Task: estimate the DFT-LDA result for full-Heusler TiCo₂Ge (+1% biaxial strain in the (110) plane).
Answer: electronic density of states near the Fermi level (within about 0.2 eV) 0.897 states/eV per atom, avg. Fermi velocity vF 1.845 10⁵ m/s, near-EF spin polarization -16.09 %, largest atomic spin magnetic moment 0.726 μB, strain energy per atom 2.424 meV/atom and direction-averaged in-plane stress σip (positive for tension) 3.293 GPa

Q: What does hybrid DFT (HSE06) give for CsRbCd2Bi2 (P4mm)?
A: The electronic density of states near the Fermi level (within about 0.2 eV) is 0.068 states/eV per atom.